Simulation summary

Q: What does r2SCAN+rVV10//rev-vdW-DF2 give for the reaction HCl* + O* → OH* + Cl* on Ru(0001) (remark: the same calculation in rev-vdW-DF2 missed its lab check; a lower minimum lies just before the saddle; the top lies below the separated reactants or products)?
A: The activation barrier from the separately adsorbed reactants is -0.09 eV.

Task: estimate the r2SCAN+rVV10//rev-vdW-DF2 result for the reaction MoOCl4* + H* → MoOCl3* + HCl* on Si-terminated tetragonal MoSi2(112) (remark: the same calculation in rev-vdW-DF2 missed its lab check; the surface itself rearranges; further bonds break past the saddle).
Answer: activation barrier from the separately adsorbed reactants 2.22 eV

Task: estimate the rev-vdW-DF2 result for the reaction Mo((CH3)3CN)2Cl2* + BH2* → Mo((CH3)3CN)2Cl* + BH2Cl* on Mo(110) (remark: this method missed its lab check).
Answer: activation barrier from the separately adsorbed reactants 0.93 eV

Q: What does optB88-vdW//rev-vdW-DF2 give for the reaction Rh(C2H5)Cl2* + H* → RhCl2* + C2H6* on Rh(111) (remark: the same calculation in rev-vdW-DF2 missed its lab check)?
A: The activation barrier from the separately adsorbed reactants is 0.80 eV.